Relaxed structures from a DFT study of an ordered monolayer of the phosphonic acid C8H19O3P (R-PO(OH)2 → RPO3* + H2, R = octyl) on bare Ta(110)

They can include metastable forms, forms that only their symmetry keeps from distorting, and reference structures, such as a clean host or a free molecule. Many lattices were held, and may come from another functional. Learned potentials proposed many of the starting structures, and made any amorphous part.

A slab (16 C, 34 H, 6 O, 2 P and 20 Ta atoms), relaxed in rev-vdW-DF2 with the first 10 atoms held:
78
Lattice="-6.6556 2.6893 0 -0.9508 -5.3786 0 0 0 42" pbc="T T F"
Ta -2.852 -4.034 1
Ta -6.656 -1.345 1
Ta -3.803 -1.345 1
Ta -0.951 -1.345 1
Ta -4.754 1.345 1
Ta -4.754 -2.689 3.329
Ta -1.902 -2.689 3.329
Ta -5.705 0 3.329
Ta -2.852 0 3.329
Ta 0 0 3.329
Ta -2.898 -4.078 5.607
Ta -6.644 -1.358 5.649
Ta -0.914 -1.336 5.619
Ta -3.785 -1.335 5.694
Ta -4.76 1.357 5.695
Ta -1.828 -2.829 7.69
Ta -5.754 0.03 7.969
Ta -0.033 -0.048 8.044
Ta -4.676 -2.592 8.079
Ta -2.926 0.08 8.114
O -6.272 -2.446 9.704
O -1.376 -0.414 9.747
O -1.682 -2.984 9.841
O -3.639 -1.357 9.807
O -4.359 -3.983 9.869
O -5.753 0.447 10.145
P -2.185 -1.633 10.329
P -4.841 1.631 10.45
C -2.038 -1.649 12.122
H -6.045 -1.219 12.084
C -5.707 -3.36 12.212
H -0.95 -1.746 12.299
H -2.241 0.474 12.395
H -4.635 -3.291 12.457
H -2.489 -2.601 12.46
H -7.495 -2.134 12.487
C -6.408 -2.076 12.68
H -3.717 -0.45 12.713
H -5.147 1.145 12.761
C -2.623 -0.453 12.861
C -6.119 -1.896 14.174
H -5.021 -1.847 14.317
C -2.299 -0.46 14.355
H -6.418 0.245 14.368
H -1.201 -0.46 14.49
H -3.512 -3.711 14.649
H -1.195 -3.408 14.743
H -6.439 -2.81 14.713
H -2.657 -1.406 14.807
C -6.751 -0.689 14.86
H -4.003 0.711 14.995
C -2.903 0.721 15.113
C -6.386 -0.645 16.346
H -5.283 -0.638 16.447
C -2.551 0.736 16.599
H -6.627 1.485 16.648
H -2.402 -4.638 16.715
H -6.719 -1.586 16.825
H -3.758 -2.514 16.883
H -1.413 -2.152 17.025
H -2.897 -0.207 17.067
C -6.966 0.538 17.115
H -5.197 -3.465 17.253
C -4.095 -3.457 17.357
C -6.574 0.534 18.593
H -5.472 0.532 18.674
C -3.72 -3.439 18.839
H -2.619 -3.425 18.933
H -0.162 -0.018 18.942
H -4.002 -1.3 19.149
H -6.908 -0.414 19.054
H -3.098 0.994 19.31
H -1.592 -0.984 19.358
C -0.49 -0.977 19.376
H -5.419 -2.284 19.57
C -4.318 -2.257 19.597
H -6.827 1.694 20.43
H -4.008 -2.252 20.654

A slab (16 C, 34 H, 6 O, 2 P and 20 Ta atoms), relaxed in rev-vdW-DF2 with the first 10 atoms held:
78
Lattice="-6.6556 2.6893 0 -0.9508 -5.3786 0 0 0 42" pbc="T T F"
Ta -2.852 -4.034 1
Ta -6.656 -1.345 1
Ta -3.803 -1.345 1
Ta -0.951 -1.345 1
Ta -4.754 1.345 1
Ta -4.754 -2.689 3.329
Ta -1.902 -2.689 3.329
Ta -5.705 0 3.329
Ta -2.852 0 3.329
Ta 0 0 3.329
Ta -2.839 -4.015 5.617
Ta -4.751 1.369 5.635
Ta -6.656 -1.358 5.674
Ta -0.96 -1.371 5.678
Ta -3.824 -1.345 5.66
Ta -2.882 0.098 7.841
Ta -5.659 -0.006 7.874
Ta -0.06 -0.046 8.019
Ta -1.911 -2.809 8.076
Ta -4.711 -2.673 8.089
O -1.441 -1.126 9.401
O -6.189 -2.813 9.668
O -1.456 -3.996 10.005
O -3.557 -2.226 9.95
O -5.815 -0.273 10.031
O -3.278 0.384 10.058
P -6.631 -1.499 10.429
P -2.721 -0.991 10.375
H -5.318 -2.391 12.101
H -1.188 -1.456 12.103
C -2.24 -1.125 12.11
C -6.321 -1.922 12.156
H -2.817 -4.387 12.379
H -7.02 -2.727 12.444
H -2.83 -1.946 12.558
H -5.802 0.099 12.7
C -2.391 0.177 12.912
H -3.456 0.474 12.937
C -6.329 -0.764 13.15
H -0.711 -3.131 13.335
H -4.62 -1.401 14.321
H -0.777 -0.263 14.285
C -1.848 0.017 14.335
C -5.676 -1.11 14.487
H -2.467 -3.254 14.725
H -2.355 -0.836 14.828
H -6.172 -1.996 14.93
H -5.273 0.948 14.994
C -2.946 -4.122 15.22
H -4.017 -3.86 15.321
C -5.746 0.062 15.463
H -6.806 0.337 15.621
H -1.263 -4.593 16.494
C -2.329 -4.316 16.608
H -4.03 -0.479 16.67
C -5.092 -0.204 16.816
H -1.963 -2.223 17.028
H -1.861 0.197 17.102
H -5.572 -1.083 17.289
H -4.687 1.866 17.284
C -2.432 -3.096 17.524
H -3.495 -2.825 17.668
C -5.186 0.997 17.757
H -6.247 1.288 17.873
H -0.717 -3.614 18.729
C -1.769 -3.315 18.885
H -3.516 0.446 19.008
C -4.571 0.751 19.133
H -1.351 -1.217 19.313
H -2.253 -4.171 19.391
H -5.103 -2.538 19.584
H -5.081 -0.105 19.613
C -1.825 -2.088 19.794
C -5.602 -3.405 20.047
H -2.866 -1.811 20.028
H -5.699 2.258 20.238
H -1.305 -2.266 20.749
H -5.12 -3.59 21.019

A slab (16 C, 34 H, 6 O, 2 P and 20 Ta atoms), relaxed in rev-vdW-DF2 with the first 10 atoms held:
78
Lattice="-6.6556 2.6893 0 -0.9508 -5.3786 0 0 0 42" pbc="T T F"
Ta -2.852 -4.034 1
Ta -6.656 -1.345 1
Ta -3.803 -1.345 1
Ta -0.951 -1.345 1
Ta -4.754 1.345 1
Ta -4.754 -2.689 3.329
Ta -1.902 -2.689 3.329
Ta -5.705 0 3.329
Ta -2.852 0 3.329
Ta 0 0 3.329
Ta -6.664 -1.333 5.646
Ta -3.766 -1.311 5.609
Ta -4.783 1.337 5.622
Ta -2.87 -4.046 5.695
Ta -0.947 -1.36 5.68
Ta -4.834 -2.554 7.725
Ta -5.667 0.039 8.042
Ta -6.614 2.657 7.952
Ta -1.969 -2.768 8.073
Ta -2.791 -0.115 8.104
O -3.018 -4.021 9.674
O -7.041 -0.231 9.686
O -4.323 0.399 9.759
O -4.965 -2.417 9.911
O -2.3 -1.397 9.966
O -6.609 2.268 10.107
P -4.436 -3.777 10.327
P -0.838 -1.616 10.45
C -4.306 -3.901 12.123
C -0.663 -2.052 12.191
H -6.316 0.167 12.219
H -3.325 -4.366 12.309
H -1.385 -2.857 12.414
H -3.81 -1.797 12.353
H -4.117 0.76 12.474
H -0.245 -0.008 12.749
H -5.453 -2.206 12.85
C -4.408 -2.565 12.878
C -0.751 -0.893 13.182
H -1.809 -0.617 13.327
H -2.86 -3.042 14.308
C -3.924 -2.73 14.322
H -5.723 1.214 14.413
C -6.788 1.485 14.544
H -3.56 -0.629 14.726
H -4.469 -3.57 14.799
H -0.623 -2.094 14.985
H -7.386 -1.823 15.036
C -4.063 -1.491 15.207
H -5.131 -1.211 15.294
C -0.25 -0.022 15.503
H -1.318 0.238 15.634
H -2.401 -1.984 16.499
C -3.469 -1.71 16.601
H -6.156 -3.215 16.744
C -6.274 2.422 16.871
H -3.958 -2.588 17.069
H -3.118 0.374 17.076
H -6.856 -0.88 17.346
H -6.746 1.536 17.338
C -3.592 -0.513 17.542
H -4.658 -0.25 17.676
C -7.351 -1.757 17.81
H -1.762 -4.17 17.911
H -1.889 -1.045 18.76
C -2.949 -0.769 18.908
H -5.692 -2.291 19.084
C -6.753 -2 19.195
H -3.506 -4.066 19.428
H -3.428 -1.651 19.372
H -6.374 0.094 19.666
H -6.308 2.512 19.662
C -3.042 0.422 19.86
C -6.862 -0.786 20.117
H -4.091 0.687 20.069
H -1.26 -3.21 20.3
H -2.551 0.209 20.823
H -6.386 -0.971 21.093

A slab (8 C, 17 H, 3 O, 1 P and 12 Ta atoms), relaxed in rev-vdW-DF2 with the first 6 atoms held:
41
Lattice="4.754 2.6893 0 -3.8032 2.6893 0 0 0 42" pbc="T T F"
Ta -1.902 1.345 1
Ta 0.951 1.345 1
Ta 0 4.034 1
Ta 0 0 3.329
Ta -0.951 2.689 3.329
Ta 1.902 2.689 3.329
Ta 0.934 1.33 5.63
Ta 0.009 4.058 5.623
Ta 2.85 4.034 5.65
Ta -0.953 2.744 7.979
Ta 1.852 2.677 8.011
Ta 4.741 2.69 8.109
O -1.273 2.484 10.005
O -0.237 0.186 10.145
O 1.999 3.038 10.051
P -1.462 1.045 10.566
C -1.552 1.195 12.352
H -0.295 2.954 12.388
H 2.236 4.381 12.557
H 0.563 1.464 12.784
H 3.142 2.868 12.782
C -0.39 2.004 12.946
C -0.597 2.291 14.434
H 0.622 4.078 14.48
H -1.567 2.81 14.568
H -0.688 1.336 14.99
H 1.484 2.61 14.956
C 0.514 3.137 15.056
C 0.262 3.472 16.526
H -3.266 2.568 16.579
H -0.708 4.002 16.617
H 0.143 2.533 17.101
H 2.332 3.788 17.082
C 1.363 4.321 17.162
C 1.097 4.672 18.627
H 1.384 1.092 18.694
H 3.932 2.515 18.702
H -1.581 2.307 19.226
C -2.55 2.836 19.248
H 0.974 3.74 19.209
H -2.77 3.089 20.297

A slab (8 C, 17 H, 3 O, 1 P and 12 Ta atoms), relaxed in rev-vdW-DF2 with the first 6 atoms held:
41
Lattice="4.754 2.6893 0 -3.8032 2.6893 0 0 0 42" pbc="T T F"
Ta -1.902 1.345 1
Ta 0.951 1.345 1
Ta 0 4.034 1
Ta 0 0 3.329
Ta -0.951 2.689 3.329
Ta 1.902 2.689 3.329
Ta 0.972 1.371 5.617
Ta -0.014 4.022 5.671
Ta 2.85 4.017 5.672
Ta 0.045 0.027 7.769
Ta -1.012 2.682 8.023
Ta 1.801 2.68 8.041
O 3.539 3.497 9.454
O -1.429 3.999 9.902
O 1.128 4.146 9.897
P 3.62 2.151 10.297
H 0 1.694 11.857
C 3.55 2.586 12.034
H 2.572 3.086 12.159
H -2.899 2.969 12.401
C -0.063 0.805 12.513
H -0.291 4.335 12.614
H 0.987 2.987 13.925
C -0.284 1.229 13.967
H -1.243 1.781 14.039
H 1.791 1.528 14.512
H -0.413 0.326 14.596
C 0.836 2.088 14.554
C 0.558 2.518 15.995
H -0.394 3.083 16.029
H 1.836 4.267 15.988
H 0.393 1.618 16.618
H 2.624 2.802 16.582
C 1.67 3.366 16.612
H -2.097 2.878 18.049
C 1.381 3.796 18.051
H 0.423 4.349 18.078
H -1.306 1.42 18.683
C -2.263 1.969 18.651
H 1.228 2.897 18.677
H -2.502 2.285 19.678

A slab (8 C, 17 H, 3 O, 1 P and 12 Ta atoms), relaxed in rev-vdW-DF2 with the first 6 atoms held:
41
Lattice="4.754 2.6893 0 -3.8032 2.6893 0 0 0 42" pbc="T T F"
Ta -1.902 1.345 1
Ta 0.951 1.345 1
Ta 0 4.034 1
Ta 0 0 3.329
Ta -0.951 2.689 3.329
Ta 1.902 2.689 3.329
Ta 0.935 1.318 5.609
Ta -1.895 1.364 5.673
Ta 0.009 4.043 5.68
Ta 1.868 2.636 7.779
Ta -0.005 0.125 8.013
Ta -0.954 2.749 8.024
O 0.713 3.441 9.627
O 3.173 2.984 9.679
O -2.415 2.688 9.911
P 2.062 3.893 10.277
H -0.512 1.035 12.07
C 2.072 3.652 12.058
H 1.923 2.568 12.22
H 1.207 4.177 12.499
H -1.284 2.538 12.574
C -1.353 1.438 12.667
C -1.195 1.018 14.128
H 0.969 1.092 14.14
H 3.485 2.603 14.201
C 0.125 1.477 14.747
H 0.193 2.582 14.69
H 2.713 4.103 14.724
C 0.297 1.031 16.199
H -1.342 3.804 16.228
H -3.571 2.615 16.251
H -0.552 1.409 16.801
C 1.61 1.492 16.829
H 1.674 2.598 16.776
C 1.778 1.045 18.282
H -2.072 2.63 18.33
H 0.155 3.855 18.348
H 0.92 1.41 18.876
H 3.133 2.638 18.907
C -0.72 4.225 18.909
H -0.618 3.888 19.952

A slab (16 C, 34 H, 6 O, 2 P and 28 Ta atoms), relaxed in rev-vdW-DF2 with the first 14 atoms held:
86
Lattice="-9.5081 2.6893 0 -0.9508 -5.3786 0 0 0 42" pbc="T T F"
Ta -2.852 -4.034 1
Ta -9.508 -1.345 1
Ta -6.656 -1.345 1
Ta -3.803 -1.345 1
Ta -0.951 -1.345 1
Ta -7.606 1.345 1
Ta -4.754 1.345 1
Ta -7.606 -2.689 3.329
Ta -4.754 -2.689 3.329
Ta -1.902 -2.689 3.329
Ta -8.557 0 3.329
Ta -5.705 0 3.329
Ta -2.852 0 3.329
Ta 0 0 3.329
Ta -2.838 -4.034 5.607
Ta -4.752 1.323 5.608
Ta -7.603 1.384 5.575
Ta -3.814 -1.351 5.695
Ta -0.96 -1.354 5.675
Ta -9.499 -1.335 5.704
Ta -6.647 -1.34 5.687
Ta -7.635 -2.733 7.899
Ta -2.804 0.038 7.87
Ta -8.417 0.166 7.876
Ta -4.863 -2.845 8.018
Ta -1.963 -2.727 7.954
Ta -0.048 0.008 8.038
Ta -5.614 0.094 8.101
O -7.953 -1.347 9.58
O -2.843 -1.245 9.609
O -9.908 0.175 9.566
O -4.845 -2.701 10.135
O -10.261 -2.274 10.186
O -5.112 -0.168 10.153
P -9.319 -1.08 10.328
P -4.176 -1.355 10.47
H -7.015 0.182 11.456
H -1.722 -0.489 11.833
H -8.24 1.408 11.809
C -8.952 -0.63 12.022
C -7.844 0.432 12.141
C -3.671 -1.356 12.197
H -3.321 -2.386 12.398
H -2.936 0.681 12.359
H -8.644 -1.567 12.52
H -9.895 -0.304 12.498
C -2.567 -0.348 12.532
H -4.576 -1.199 12.814
H -5.329 1.191 12.985
H -7.351 -2.893 13.517
H -1.009 -5.271 13.583
C -7.304 0.509 13.57
C -6.102 1.442 13.737
H -7 -0.509 13.886
C -2.083 -0.506 13.974
H -2.072 -3.952 14.092
H -1.818 -1.568 14.152
C -1.821 -5.014 14.29
H -8.108 0.809 14.271
H -4.477 -3.301 14.664
H -2.906 -0.28 14.678
C -5.517 1.368 15.149
H -5.581 -2.037 15.219
H -8.781 -1.863 15.286
C -5.277 -3.087 15.4
H -5.211 0.322 15.354
C -1.306 -5.149 15.722
H -9.839 -0.531 15.758
H -6.312 1.594 15.887
H -9.611 1.86 15.925
C -9.59 -1.585 15.99
H -2.112 -4.888 16.434
H -2.717 -2.443 16.39
C -4.715 -3.217 16.817
H -4.396 -4.263 16.982
H -3.857 -1.22 16.994
H -7.026 -1.029 16.964
C -3.546 -2.274 17.097
C -9.061 -1.67 17.421
H -5.525 -3.031 17.546
H -8.103 0.287 17.476
H -8.797 -2.719 17.652
C -7.847 -0.771 17.653
H -3.151 -2.407 18.116
H -9.869 -1.397 18.125
H -7.464 -0.855 18.681

A slab (16 C, 34 H, 6 O, 2 P and 28 Ta atoms), relaxed in rev-vdW-DF2 with the first 14 atoms held:
86
Lattice="-9.5081 2.6893 0 -0.9508 -5.3786 0 0 0 42" pbc="T T F"
Ta -2.852 -4.034 1
Ta -9.508 -1.345 1
Ta -6.656 -1.345 1
Ta -3.803 -1.345 1
Ta -0.951 -1.345 1
Ta -7.606 1.345 1
Ta -4.754 1.345 1
Ta -7.606 -2.689 3.329
Ta -4.754 -2.689 3.329
Ta -1.902 -2.689 3.329
Ta -8.557 0 3.329
Ta -5.705 0 3.329
Ta -2.852 0 3.329
Ta 0 0 3.329
Ta -3.801 -1.335 5.618
Ta -0.941 -1.335 5.607
Ta -7.606 1.342 5.608
Ta -4.758 1.333 5.619
Ta -2.832 -4.028 5.68
Ta -6.681 -1.351 5.683
Ta -9.51 -1.348 5.688
Ta -4.761 -2.688 7.706
Ta -1.871 -2.562 8.022
Ta -8.537 0.091 8.03
Ta -7.626 -2.819 8.062
Ta -5.676 0.005 8.101
Ta -2.889 -0.006 8.085
Ta -9.524 2.585 8.071
O -2.12 -2.902 10.017
O -1.085 -5.224 10.14
O -7.361 -2.498 10.084
O -5.925 -0.377 10.119
O -8.476 -0.212 10.064
O -2.676 0.404 10.109
P -2.282 -4.345 10.586
P -7.262 -1.029 10.588
H -3.416 -2.285 11.988
H -8.106 1.024 12.274
C -2.312 -4.118 12.371
C -7.364 -1.011 12.379
H -1.291 -3.78 12.63
H -8.273 -1.594 12.619
C -3.345 -3.05 12.783
H -6.505 -1.565 12.794
H -4.346 -3.515 12.859
H -1.529 0.291 12.87
C -7.467 0.416 12.94
H -6.468 0.889 12.925
H -4.032 -0.531 13.568
H -1.955 -1.929 13.994
C -2.979 -2.344 14.091
H -8.793 2.46 14.197
H -9.045 -0.049 14.338
C -3.945 -1.21 14.44
C -8.051 0.44 14.353
H -4.958 -1.628 14.601
H -2.935 -3.071 14.925
C -8.2 1.855 14.911
H -8.156 -3.04 14.967
H -7.427 -0.169 15.035
H -5.551 -3.983 15.121
H -2.516 0.012 15.509
C -3.53 -0.404 15.671
C -4.499 0.732 16.003
H -1.088 -4.155 16.084
H -0.348 -1.29 16.225
H -5.507 0.312 16.182
C -8.871 1.902 16.283
H -3.444 -1.079 16.545
H -6.151 -2.024 16.669
C -10.009 -2.056 16.816
H -9.023 -1.555 16.882
H -4.026 -3.393 17.035
H -8.274 1.312 17.006
C -5.031 -3.816 17.216
C -6.015 -2.691 17.538
H -7.007 -3.095 17.801
H -1.933 -2.641 18.002
H -1.231 0.205 18.105
H -3.974 0.898 18.094
C -1.191 -4.688 18.179
H -5.668 -2.075 18.383
C -1.351 -3.262 18.705
H -9.878 -0.085 18.835
H -10.12 -2.599 18.905
H -1.868 -3.241 19.677

A slab (16 C, 34 H, 6 O, 2 P and 28 Ta atoms), relaxed in rev-vdW-DF2 with the first 14 atoms held:
86
Lattice="-9.5081 2.6893 0 -0.9508 -5.3786 0 0 0 42" pbc="T T F"
Ta -2.852 -4.034 1
Ta -9.508 -1.345 1
Ta -6.656 -1.345 1
Ta -3.803 -1.345 1
Ta -0.951 -1.345 1
Ta -7.606 1.345 1
Ta -4.754 1.345 1
Ta -7.606 -2.689 3.329
Ta -4.754 -2.689 3.329
Ta -1.902 -2.689 3.329
Ta -8.557 0 3.329
Ta -5.705 0 3.329
Ta -2.852 0 3.329
Ta 0 0 3.329
Ta -0.95 -1.364 5.608
Ta -3.801 -1.308 5.581
Ta -7.592 1.345 5.602
Ta -5.693 -4.025 5.704
Ta -2.845 -4.03 5.687
Ta -6.665 -1.354 5.674
Ta -9.522 -1.349 5.694
Ta -7.671 -2.73 7.949
Ta -4.617 -2.534 7.887
Ta -8.505 0.041 7.863
Ta -2.882 -0.043 7.909
Ta -0.108 -0.154 8.027
Ta -5.75 -0.001 8.029
Ta -1.808 -2.594 8.103
O -4.154 -4.069 9.625
O -6.115 -2.565 9.551
O -8.523 -1.21 9.612
O -1.311 -2.853 10.145
O -0.047 -0.001 10.141
O -5.522 0.367 10.189
P -5.537 -3.814 10.336
P -9.859 -1.33 10.467
H -4.034 -1.618 11.373
H -7.738 0.136 11.876
C -5.268 -3.287 12.03
H -3.121 -2.981 12.009
C -4.034 -2.382 12.173
C -9.351 -1.282 12.185
H -6.189 -2.744 12.317
H -8.728 -2.183 12.337
H -9.241 0.865 12.464
C -8.581 -0.014 12.577
H -4.245 1.198 12.673
H -0.747 -4.102 12.807
H -2.486 -0.247 12.941
C -3.994 -1.694 13.537
H -4.859 -1.004 13.617
H -1.848 -1.633 13.823
C -2.698 -0.922 13.794
H -6.545 1.407 13.794
C -8.057 -0.12 14.01
H -7.359 -0.978 14.076
H -4.133 -2.444 14.341
C -7.349 1.139 14.505
H -8.059 1.989 14.497
H -2.197 -4.031 14.583
H -8.893 -0.363 14.694
C -2.746 -0.125 15.099
H -3.597 0.585 15.061
C -2.417 -4.732 15.414
H -0.61 -0.055 15.456
H -6.205 -2.847 15.67
H -2.971 -0.813 15.938
H -6.043 0.135 15.906
C -6.752 0.986 15.904
H -1 -2.435 16.259
C -6.987 -3.137 16.401
H -7.702 -2.291 16.425
H -7.553 0.714 16.618
C -2.5 -3.95 16.726
H -3.359 -3.256 16.675
C -1.228 -3.168 17.051
H -9.868 -1.153 17.14
H -2.727 -4.652 17.55
H -4.889 -1.692 17.569
H -4.666 1.248 17.744
C -6.348 -3.302 17.78
H -1.323 -2.617 18
C -5.666 -2.028 18.277
H -6.391 -1.204 18.38
H -7.124 -3.614 18.505
H -5.185 -2.178 19.256
